Calculated properties

[r²SCAN+rVV10] Bi1 Cs3 Te3(401) surface [C2/c, #15]: surface energy per unit area = 0.23 J/m²
[r²SCAN+U] As1 Cr1 O6 Th1(10-13) surface [P-31c, #163]: surface energy per unit area = 1.45 J/m²
[r²SCAN] Ag1 Be1 Hg1 In1 Te4 [I-4, #82]: decomposition energy ΔEd (compound minus competing phases) = 30 meV/atom
[Boltzmann equation in r²SCAN] Ag1 Al2 As5 Si2 [C2, #5], temperature: 300, grain: 50: isotropic average of the lattice thermal conductivity tensor at room temperature (Boltzmann transport, r2SCAN meta-GGA) = 9.10 W/m·K, minimum over directions of the lattice thermal conductivity κl at room temperature from r2SCAN Boltzmann transport = 8.70 W/m·K, lattice thermal conductivity anisotropy ratio κ_max/κ_min at room temperature (BTE, r2SCAN) = 1.08, mean ratio of phonon line width to phonon frequency at room temperature (DFT-BTE, r2SCAN) = 0.73 %, fraction of the phonon thermal conductivity carried by interband tunneling at room temperature (r2SCAN BTE) = 1.18 %, mean phonon thermal conductivity κph at room temperature and 50 nm grain size calculated with the r2SCAN functional = 2.8 W/m·K
[r²SCAN+rVV10] Ba4PdSb2 [I-42d], (213) surface: surface energy per unit area = 0.61 J/m²
[r²SCAN+rVV10] Ba1 Bi4 O12 Rb2 Tl1 [P4/mmm, #123]: formation energy = -1.41 eV/atom
[r²SCAN] Li1 Pb1 Sc1 [F-43m, #216]: net spin moment = 0.00 Bohr magnetons per atom
[r²SCAN] Ba1 C6 F1 [P63/mmc, #194]: bulk elastic modulus = 142 GPa
[r²SCAN] Co1 Fe3 Hf2 [R-3m, #166]: net spin moment = 1.19 Bohr magnetons per atom
[r²SCAN] Cr4CN3 [P-6m2], (11-21) surface: surface energy per unit area = 2.11 J/m²
[r²SCAN+rVV10] Bi7 Te1 [C2/m, #12], spin-restricted: ρ = 9.36 g/cm³, energy of cohesion = 2.53 eV/atom, total density of states (TDOS) at EF = 0.163 per eV per atom
[r²SCAN] Cs3Na2TlV2O8 [Pm]: net spin moment = 0.00 Bohr magnetons per atom
[r²SCAN] N5 Sc2 Y1 Zr2 [R-3m, #166]: formation energy = -2.03 eV/atom
[r²SCAN] Mn7Ni4Al5 [P4mm], (101) surface: surface energy per unit area = 1.69 J/m²
[r²SCAN, static, by perturbation theory] I2 Nb1 O1 [C2, #5]: largest zero-frequency second-harmonic coefficient d for co-polarized fields = 40.22 pm/V, static powder d_eff = 17.41 pm/V
[r²SCAN, for the best-conducting or the mean polarisation] Sc18CO6N11 [Pmm2]: first plasmon energy Ep (best-conducting or mean polarisation) = 1.88 eV
[anisotropic Eliashberg theory in r²SCAN] CoBe4 [I4/m], spin-orbit: if heavy: anisotropic Eliashberg Tc (r2SCAN, with any spin-orbit correction) = 1.9 K
[r²SCAN, from the optical spectrum] In1 Mg1 [Fd-3m, #227]: ħω_p (Drude) = 8.69 eV
[r²SCAN+rVV10, harmonic] Au3 Pb1 Rb1 Si2 Te6 [P312, #149]: lowest Γ-point optical phonon frequency (r2SCAN, negative if imaginary) = -10 cm-1, frequency of the top phonon branch at Γ at the r2SCAN level, ignoring LO-TO splitting = 459 cm-1, lowest cell-doubling phonon frequency (r2SCAN, negative if imaginary) = 7 cm-1, max. imag. phonon freq. (r2SCAN, listed as negative, 0 if none) = -10 cm-1, maximum phonon wavenumber at the r2SCAN level = 459 cm-1
[r²SCAN] TiRu2O6 [P42/mnm], (110) surface: work function Φ = 5.65 eV
[r²SCAN+rVV10] Al4 Ge1 Te1 [P4/nmm, #129]: V/N = 20.1 Å^3/atom
[r²SCAN] Hf2 N2 Te1 [P-3m1, #164]: ρ = 10.41 g/cm³, energy of cohesion = 6.54 eV/atom, total density of states (TDOS) at EF = 0.10 per eV per atom
[HSE] Ir1 S3 Sc1 [Pnma, #62]: calculated band gap Eg = 1.68 eV
[r²SCAN] Co2 Nb1 Sc2 [Immm, #71]: formation energy = -0.11 eV/atom
[r²SCAN] ScWC2 [P63/mmc]: shear modulus G = 66 GPa, elastic modulus (E) = 183 GPa
[r²SCAN+U] Na4NiO3 [Cc]: V/N = 14.4 Å^3/atom
[HSE] Mo2 Na1 O4 [P-1, #2], spin-restricted: calculated band gap Eg = 0.77 eV
[r²SCAN+rVV10] N4 Ta3 [I4/mmm, #139]: ρ = 12.82 g/cm³, decomposition energy ΔEd (compound minus competing phases) = 68 meV/atom, energy of cohesion = 7.61 eV/atom, total density of states (TDOS) at EF = 0.20 per eV per atom
[r²SCAN] Er1 Hg2 [P6/mmm, #191]: shear modulus G = 33 GPa, elastic modulus (E) = 86 GPa
[r²SCAN] Cr1 O4 Y1 [I41/a, #88] (remark: the magnetic order is undecided): net spin moment = 0.17 Bohr magnetons per atom
[r²SCAN+rVV10] Al1 As4 Si1 Tl1 Zn1 [I-4, #82]: bulk elastic modulus = 70 GPa
[r²SCAN] Nb4 O10 Ta9 [P4/mmm, #123]: bulk elastic modulus = 258 GPa